Simulation summary

## gas-phase reaction AlF2Cl → AlFCl + F
PBE0-D3(BJ) results
Al-F bond length to the leaving ligand in the reactant: 1.631 Å
total WMBO to the leaving ligand: 0.66
compliance-based force constant of the bond that breaks: 500 N/m
QTAIM charge of the leaving ligand in the reactant: -0.86 e
De to unrelaxed fragments: 623 kJ/mol